First-principles data

| Formula | Space group | Functional | Result |
|---|---|---|---|
| BaPd4Si4 | I4/m, no. 87 | r2SCAN meta-GGA | ε2^inter(0.5 eV) 25; ε2^inter(0.75 eV) 18; ε2^inter(1 eV) 11; ε2^inter(1.25 eV) 11; ε2^inter(1.5 eV) 12; ε2^inter(2 eV) 19 |
| ordered Cu3Sn0.5Ge0.5 | Pmm2, no. 25 | r2SCAN meta-GGA | ε2^inter(0.5 eV) 69; ε2^inter(0.75 eV) 34; ε2^inter(1 eV) 17; ε2^inter(1.25 eV) 11; ε2^inter(1.5 eV) 9.9; ε2^inter(2 eV) 17 |
| NiPd2Ta | Pmmn, no. 59 | r2SCAN meta-GGA | ε2^inter(3 eV) 24; ε2^inter(5 eV) 9.6 |
| CaPt2Si2 | P4/nmm, no. 129 | r2SCAN meta-GGA | ε2^inter(3 eV) 6.9; ε2^inter(5 eV) 6.3 |
| ordered Zr0.75Ti0.25Rh | P4/mmm, no. 123 | r2SCAN meta-GGA | ε2^inter(3 eV) 15; ε2^inter(5 eV) 12 |
| La12GaSi5 | Immm | r2SCAN meta-GGA | ε2^inter(0.5 eV) 67; ε2^inter(0.75 eV) 47; ε2^inter(1 eV) 36; ε2^inter(1.25 eV) 34; ε2^inter(1.5 eV) 28; ε2^inter(2 eV) 21 |
| Rh3W2Zn | P4/mmm, no. 123 | r2SCAN meta-GGA | ε2^inter(0.5 eV) 42; ε2^inter(0.75 eV) 34; ε2^inter(1 eV) 27; ε2^inter(1.25 eV) 31; ε2^inter(1.5 eV) 32; ε2^inter(2 eV) 31 |
| Cu2PPt2 | Ccc2, no. 37 | r2SCAN meta-GGA | ε2^inter(0.5 eV) 48; ε2^inter(0.75 eV) 34; ε2^inter(1 eV) 28; ε2^inter(1.25 eV) 21; ε2^inter(1.5 eV) 18; ε2^inter(2 eV) 17 |
| Au3Ga | Imm2, no. 44 | r2SCAN meta-GGA | ε2^inter(3 eV) 8.8; ε2^inter(5 eV) 5.3 |
| ScPd8Te2 | Immm | r2SCAN meta-GGA | ε2^inter(3 eV) 13; ε2^inter(5 eV) 7.3 |
| BiGa | P2_1/m, no. 11 | r2SCAN+rVV10 | ε2^inter(0.5 eV) 92; ε2^inter(0.75 eV) 44; ε2^inter(1 eV) 26; ε2^inter(1.25 eV) 52; ε2^inter(1.5 eV) 43; ε2^inter(2 eV) 25 |
| CaIr2La3 | Ibam, no. 72 | r2SCAN meta-GGA | ε2^inter(0.5 eV) 57; ε2^inter(0.75 eV) 44; ε2^inter(1 eV) 29; ε2^inter(1.25 eV) 26; ε2^inter(1.5 eV) 18; ε2^inter(2 eV) 10 |